Computed values

freestanding (010)-oriented ZrO2 thin film 6 cation layers thick, cut from the ferroelectric orthorhombic Pca2_1 phase, polar axis ∥ c, double-sided HF adsorption at 1 per 27 Å² per face
functional: r2SCAN+rVV10
remark: not checked against measurements
mean bond length of F bound to 1 cation (at the surface): 1.97 Å
mean Bader charge of F bound to 1 cation (at the surface): -0.74 e
mean bond length of O bound to 2 cations (at the surface): 1.97 Å
mean Bader charge of O bound to 2 cations (at the surface): -1.21 e
mean bond length of O bound to 4 cations (at the surface): 2.21 Å
mean Bader charge of O bound to 4 cations (at the surface): -1.37 e